{"formula": "reaction 3 Mo(PF3)6(g) + 2 SiH2Cl2(g) → Mo3Si(s) + SiCl4(g) + 18 PF3(g) + 2 H2(g)", "xc": "r²SCAN+rVV10//rev-vdW-DF2", "remark": "this method missed its lab check, putting depositions too far uphill", "electronic reaction energy ΔE_r [eV]": 11.57, "Gibbs free energy of reaction at 200 °C and 1 bar partial pressure of each gas [eV]": -1.98, "Gibbs free energy of reaction at 300 °C and 1 bar partial pressure of each gas [eV]": -4.51, "Gibbs free energy of reaction at 400 °C and 1 bar partial pressure of each gas [eV]": -7.00}
{"formula": "Cl-doped β-Ga2O3 (C2/m, 1.67% of O sites substituted, 9.5×10²⁰ cm⁻³)", "case": "periodic array of neutral dopants, site beside 3 Ga (1 of them tetrahedral), at the undoped r2SCAN lattice, no spin-orbit coupling", "xc": "TASK on r²SCAN geometries", "remark": "the same calculation in HSE06 missed its lab check", "calculated E_g(charged) − E_g(neutral) for the undoped host with as many extra electrons in jellium [eV]": -0.034, "optical band gap widening (undoped host, same electron concentration, jellium background) [eV]": 0.953, "electron effective mass from the plasma frequency (undoped host in jellium, same n) [mₑ]": 0.437, "unscreened ω_p of the jellium-compensated pristine host at equal electron concentration [eV]": 1.73}
{"formula": "bare W(110) slab", "case": "pyridine adsorbed, 1.13 nm² supercell", "xc": "transition-state theory on r²SCAN+rVV10", "activation energy for molecular desorption from the Arrhenius equation at 250 °C [eV]": 3.36, "log10 of the prefactor of molecular desorption in s⁻¹ at 250 °C": 18.5, "log10 of the molecular desorption rate constant in s⁻¹ at 150 °C": -21.6, "log10 of the molecular desorption rate constant in s⁻¹ at 250 °C": -13.9, "log10 of the molecular desorption rate constant in s⁻¹ at 350 °C": -8.7, "log10 of the molecular desorption rate constant in s⁻¹ at 450 °C": -5.0}
{"formula": "HfO2 (polar orthorhombic Pca2₁) doped with In on 6.25% of the cation sublattice and charge-balanced by vacancies on 1.56% of O sites", "case": "coherently strained (111) film, -2% biaxial, disorder represented by one Hf30In2O63 quasirandom cell, single ferroelectric domain, 1-axis long, 3-axis parallel to the fluorite-referenced polarization", "xc": "r²SCAN+rVV10", "remark": "not checked against measurements", "piezoelectric coefficient e33 [C/m2]": -1.50, "piezoelectric coefficient e31 [C/m2]": -1.10, "piezoelectric coefficient e32 [C/m2]": -1.31, "piezoelectric coefficient e15 [C/m2]": -0.06, "piezoelectric coefficient e24 [C/m2]": 0.67}
{"formula": "N occupying the oxygen site in amorphous 1:2:1 In-Ga-Zn oxide", "case": "in place of an O atom that had two Ga neighbors at 1.85 and 1.86 Å and one In neighbor at 2.22 Å", "xc": "r²SCAN", "remark": "a learned potential made the glass; not checked against measurements, and a related check on crystals missed; the RPA puts such levels lower in energy; one site in one model; includes a lasting rearrangement of the glass", "trap depth E_c − E_t (+/−) [eV]": 0.71}
{"formula": "cubic Sc2O3", "case": "(V_O + V_O) complex, ground-state configuration in each charge state", "xc": "r²SCAN", "remark": "not checked against measurements", "trap level E_t − E_v (0/−) [eV]": 4.35, "pressure coefficient of ε(0/-1) − E_V [meV/GPa]": 9, "pressure coefficient of the depth of the (0/-1) charge transition level below the conduction band edge [meV/GPa]": -1}
{"formula": "In-Zn-O in the amorphous phase (In:Zn at. ratio 1:2)", "case": "Zn atom (neighbours O at 1.88, 1.98 and 2.01 Å; H at 1.68 Å; nearest metal Zn at 2.88 Å; 1.68 Å from the defect) at an O vacancy holding two H (charge 0; as two H on metals; the missing O was bonded to 4 In; nearest metals In at 2.3 Å, In at 2.6 Å, In at 2.6 Å, In at 2.8 Å and Zn at 3.0 Å)", "xc": "r²SCAN ΔSCF", "remark": "not checked against measurements; a learned potential made the glass", "ΔBE(Zn 2p) relative to the Zn mean in the defect-free film [eV]": 0.03}
{"formula": "Cd-doped InAs (F-43m, 2.8×10²⁰ cm⁻³, 1.56% of In sites substituted)", "case": "ordered neutral dopants, r2SCAN+rVV10 lattice parameters of the pristine host, spin-orbit coupling neglected", "xc": "r²SCAN", "remark": "not checked against measurements", "band velocity renormalization v/v_undoped at the Fermi surface (corrected for Brillouin-zone folding)": 0.98, "unfolded spectral weight at the Fermi wave vector k_F [%]": 95, "Cd contribution to the band at the Fermi level [%]": 1.6, "projection of the pristine host band onto the atom the dopant replaces, at the Fermi surface [%]": 0.4}
{"formula": "the aqueous equilibrium [WO2(OH)2(H2O)2] + C2H5NO2 ⇌ [WO2(C2H4NO2)(OH)(H2O)] + 2 H2O", "case": "ligand, in any protonation state: glycinate", "xc": "r²SCAN-D4/SMD//B3LYP-D4 with no outer waters", "remark": "not checked against measurements, and ωB97M-V/SMD's mean absolute error on binding constants is 8.1 log units", "logarithm of the equilibrium constant (log_10 K) at 25 °C": 2.7}
{"formula": "alpha-quartz SiO2", "sg": "P3_221", "case": "(F_O + Sn_Si) complex, charge 0, spin 1/2, about C1 symmetry, nucleus: F with 1 Si at 1.58 Å, part of the defect, 2.9 Å from the atom with the most spin", "xc": "DD-PBE0 on HSE06 geometries", "Fermi contact hyperfine constant for ¹⁹F [MHz]": 2.75, "anisotropic ¹⁹F hyperfine constant b (A∥ = a + 2b) [MHz]": 1.05, "net spin within the atom's Voronoi cell [electrons]": 0.000}
{"formula": "gas-phase dissociative electron attachment e⁻ + MoO2Cl(NEt2) → MoO2Cl⁻ + NEt2", "xc": "r²SCAN-D4//ωB97X-D3(BJ)", "remark": "not checked against measurements; a ground state's spin is unsure", "thermodynamic threshold (T = 0 K) [eV]": 1.30}
{"formula": "cubic CdTe", "case": "point defect H_i, defect charge +1, point group C3v", "xc": "HSE06 at r²SCAN's lattice", "H–Te bond length at the defect (64-site supercell, single k-point) [Å]": 1.665}
{"formula": "As-doped SnO2 (P42/mnm, 6.25% of Sn sites substituted, 1.7×10²¹ cm⁻³)", "case": "periodic charge-neutral doping, pristine r2SCAN lattice constants, SOC not included", "xc": "r²SCAN", "remark": "the same calculation in HSE06 missed its lab check", "Drude effective mass in the c direction of the dopant-free host with the same number of electrons in rigid bands [mₑ]": 0.399, "optical effective mass perpendicular to the c axis (undoped host, rigid bands, same electron concentration) [mₑ]": 0.489}
{"formula": "isolated neutral Ru–In atom pair", "case": "lowest-lying state found, classical elastic scattering, repulsive part of the interaction, In initially at rest, vs. Ru lab kinetic energy", "xc": "scalar-relativistic r²SCAN", "remark": "not checked against measurements", "nuclear stopping power per unit atomic number density at 188 eV [eV Å²]": 487, "nuclear stopping power per unit atomic number density at 564 eV [eV Å²]": 932, "nuclear stopping power per unit atomic number density at 1880 eV [eV Å²]": 1750, "nuclear stopping power per unit atomic number density at 5641 eV [eV Å²]": 2890}
{"formula": "amorphous indium gallium zinc oxide with an atomic ratio of In:Ga:Zn = 1:3:6", "case": "O atom (bonded to 1 In, 1 Ga and 2 Zn; to 1 In, 1 Ga and 1 Zn without the defect; 2.70 Å from the defect) at an O vacancy holding two H (charge 0; as two H on metals; the missing O was bonded to 1 In, 1 Ga and 2 Zn; nearest metals Ga at 1.8 Å, Zn at 1.8 Å, Zn at 2.5 Å, In at 2.9 Å and Zn at 3.5 Å)", "xc": "HSE06 on r²SCAN geometries", "remark": "such values missed their lab check; a learned potential made the glass; includes a lasting rearrangement of the glass", "nuclear quadrupole coupling constant C_Q of ¹⁷O [MHz]": 3.92}
{"formula": "free-standing (010) slab of polar orthorhombic (Pca21) ZrO2 with 4 cation layers", "case": "polarization along c, H2O adsorbed on both sides, 2 per side per 27 Å² surface cell", "xc": "one-shot HSE06 on r²SCAN+rVV10 orbitals and geometries", "remark": "not checked against measurements", "bulk energy difference ΔE, parent phase minus monoclinic (P21/c) phase [meV per cation]": 62.4}
{"formula": "adsorbed OH on Mo(111)", "xc": "rev-vdW-DF2", "nearest surface Mo distance from adsorbate O [Å]": 2.11, "O–H bond distance in the adsorbate [Å]": 0.97}
{"formula": "amorphous In-Ga-Zn oxide (In:Ga:Zn = 2:1:1)", "case": "O atom (bonded to 3 In and 1 Ga; 2.61 Å from the defect) at an O vacancy holding one H (charge +1; as H on metal; the missing O was bonded to 2 In, 1 Ga and 1 Zn; nearest metals In at 2.1 Å, Zn at 2.2 Å, In at 2.2 Å, Ga at 2.5 Å and Zn at 3.0 Å)", "xc": "r²SCAN", "remark": "such values missed their lab check; a learned potential made the glass; the sign means little, as η is near 1", "nuclear quadrupole coupling constant C_Q of ¹⁷O [MHz]": 1.10, "η (EFG)": 0.97}
{"formula": "otherwise clean Si(111)2×2 with adatoms", "case": "reaction Br* + H* → HBr(g) (recombinative desorption) at an adatom and the nearest rest atom (Si-Br and Ge-H), 1.54 nm² surface cell", "xc": "RPBE//r²SCAN+rVV10", "remark": "r2SCAN+rVV10 missed its lab check on barriers; the saddle may be that of another motion", "activation energy [eV]": 1.71, "activation energy of the reverse reaction starting from the adsorbed products [eV]": -0.03, "max(E_j − E_i) over all states i and later states j of the reaction path, including the desorbed state [eV]": 1.77}
{"formula": "gaseous Al(N(CH3)2)2(dmap)", "case": "10 Pa in 100 Pa of N2, dmap: 1-dimethylamino-2-propoxide", "xc": "unimolecular rate theory on ωB97M(2)//PBE0-D3(BJ)", "remark": "the same calculation in ωB97M-V missed its lab check on main-group rates", "lg(k/s⁻¹) at 100 °C, total for one-step unimolecular decomposition": -11.1, "lg(k/s⁻¹) at 200 °C, total for one-step unimolecular decomposition": -6.0, "lg(k/s⁻¹) at 300 °C, total for one-step unimolecular decomposition": -2.7, "lg(k/s⁻¹) at 400 °C, total for one-step unimolecular decomposition": -0.3, "temperature for a total one-step unimolecular decomposition rate of 0.01 s⁻¹ [°C]": 325}
{"formula": "rutile TiO2 supercell (8 formula units) with 1 Al substituting for Ti and 1 F for O", "case": "coherent epitaxial (101) film on RuO2, most stable of the arrangements tested, P1 structure, in the ideal rutile frame", "xc": "PBEsol on r²SCAN+rVV10 geometries", "remark": "this method missed its lab check; for one orientation of the dopants", "clamped-ion permittivity ε_∞,a": 6.49, "ion-clamped dielectric constant along b": 6.31, "high-frequency dielectric constant along c": 7.39}
{"formula": "native cobalt oxide, modelled as wurtzite CoO(0001) with 5.7 bridging OH/nm²", "case": "reaction [C2H3O2]* + Ru(EtCp)2 → EtCp* + [C2H3O2]Ru(EtCp)* (Ru(EtCp)2 = bis(ethylcyclopentadienyl)ruthenium) at a full inhibitor layer of acetic acid (bound by AcOH + OH* → C2H3O2* + H2O; 5.7 per nm²), less one molecule per cell,, surface cell area 1.40 nm², p = 10 Pa", "xc": "transition-state theory on optB88-vdW//r²SCAN+rVV10", "remark": "not checked against measurements; from a constrained structure, not a true saddle; this method nearly closes the oxide's gap; with estimated vibrations", "log k (base 10, k in s⁻¹) for the surface reaction from the adsorbed state at 250 °C": -31.5}
{"formula": "bare monoclinic HfO2(001)", "case": "ordered monolayer of the phosphonic acid C12H11O3P (R-PO(OH)2 → RPO3H* + H*, R = biphenyl-4-yl, H* on a surface anion), 2.53 molecules per nm², 2 per cell", "xc": "BEEF-vdW on rev-vdW-DF2 geometries", "remark": "not checked against measurements; protons moved, so the layer isn't quite the equation's product; includes a rearrangement of the surface", "SAM formation energy per molecule vs the unfunctionalized surface and gas-phase precursor (negative if exothermic) [eV]": -3.28}
{"formula": "F atom elimination from SiF(NH2) upon gas-phase electron capture to leave the Si(NH2)⁻ anion", "xc": "CCSD(T)//ωB97X-D3(BJ)", "remark": "not checked against measurements; a ground state's spin is unsure", "thermodynamic threshold (T = 0 K) [eV]": 6.30}